When an isolated H⁰–Kr⁰ atom pair (lowest-lying state found, measured from the free-atom dissociation limit) is calculated with scalar-relativistic MP2 (remark: not checked against measurements), the interaction energy (0.05 Å apart) is 6967.0 eV, the interaction energy (0.07 Å apart) is 4366.8 eV, the interaction energy (0.1 Å apart) is 2564.8 eV, the interaction energy (0.125 Å apart) is 1790.0 eV, the interaction energy (0.15 Å apart) is 1303.6 eV and the interaction energy (0.2 Å apart) is 749.2 eV.